First-principles data

* Mg3NiO4 in I4/mmm, (100) surface: the study of adsorption in HSE06+D4 (starting from r2SCAN's structures) HSE06-D4 adsorption energy of H2O -0.62 eV, HSE06-D4 adsorption energy of NH3 -0.64 eV, ΔE_ad(H2O) − ΔE_ad(NH3) from D4-corrected HSE06 0.03 eV
* GeHfO4(001) surface in I41/a: the study of adsorption in HSE06+D4 (starting from r2SCAN's structures) HSE06-D4 adsorption energy of H2O -1.01 eV, HSE06-D4 adsorption energy of NH3 -1.15 eV, ΔE_ad(H2O) − ΔE_ad(NH3) from D4-corrected HSE06 0.14 eV
* O6SbTiY(2-1-12) surface in P312: the study of adsorption in HSE06+D4 (starting from r2SCAN's structures) HSE06-D4 adsorption energy of H2O -1.39 eV, HSE06-D4 adsorption energy of NH3 -1.61 eV, ΔE_ad(H2O) − ΔE_ad(NH3) from D4-corrected HSE06 0.22 eV
* LiO2Ta(0001) surface in P63/mmc, slab: large: the study of adsorption in HSE06+D4 (starting from r2SCAN's structures) HSE06-D4 adsorption energy of H2O -0.95 eV, HSE06-D4 adsorption energy of NH3 -0.79 eV, ΔE_ad(H2O) − ΔE_ad(NH3) from D4-corrected HSE06 -0.15 eV
* ilmenite-type ZnGeO3 in R-3, (0001) surface: the study of adsorption in HSE06+D4 (starting from r2SCAN's structures) HSE06-D4 adsorption energy of H2O -0.80 eV, HSE06-D4 adsorption energy of NH3 -0.93 eV, ΔE_ad(H2O) − ΔE_ad(NH3) from D4-corrected HSE06 0.13 eV
* 2H-BaNiO3(10-10) surface in P63/mmc: the study of adsorption in HSE06+D4 (starting from r2SCAN's structures) HSE06-D4 adsorption energy of H2O -0.98 eV, HSE06-D4 adsorption energy of NH3 -0.68 eV, ΔE_ad(H2O) − ΔE_ad(NH3) from D4-corrected HSE06 -0.30 eV
* Cu2FeS8Sn3(10-11) surface in R-3m, slab: large: the study of adsorption in HSE06+D4 (starting from r2SCAN+rVV10's structures) HSE06-D4 adsorption energy of H2O -0.49 eV
* rhombohedral YOF in R-3m, (0001) surface: the study of adsorption in HSE06+D4 (starting from r2SCAN's structures) HSE06-D4 adsorption energy of H2O -0.61 eV, HSE06-D4 adsorption energy of NH3 -0.67 eV, ΔE_ad(H2O) − ΔE_ad(NH3) from D4-corrected HSE06 0.05 eV
* Gd2Hf2O7 in Fd-3m, (110) surface: the study of adsorption in HSE06+D4 (starting from r2SCAN's structures) HSE06-D4 adsorption energy of H2O -1.04 eV
* Ba2O7V2(010) surface in P-1: the study of adsorption in HSE06+D4 (starting from r2SCAN's structures) HSE06-D4 adsorption energy of H2O -0.92 eV, HSE06-D4 adsorption energy of NH3 -0.80 eV, ΔE_ad(H2O) − ΔE_ad(NH3) from D4-corrected HSE06 -0.11 eV
* CeHfO4(010) surface in C2/c: the study of adsorption in HSE06+D4 (starting from r2SCAN's structures) HSE06-D4 adsorption energy of H2O -0.99 eV, HSE06-D4 adsorption energy of NH3 -0.96 eV, ΔE_ad(H2O) − ΔE_ad(NH3) from D4-corrected HSE06 -0.03 eV
* α-Cu3O8V2(011) surface in P-1: the study of adsorption in HSE06+D4 (starting from r2SCAN's structures) HSE06-D4 adsorption energy of H2O -0.80 eV
* MgO4Zn3(010) surface in Cm: the study of adsorption in HSE06+D4 (starting from r2SCAN's structures) HSE06-D4 adsorption energy of H2O -1.58 eV